Computed values

YScCo4B4 (P4/mmm)
functional: RPBE
density of electronic states g(E) within roughly 0.4 eV on either side of the Fermi level: 0.455 states/eV per atom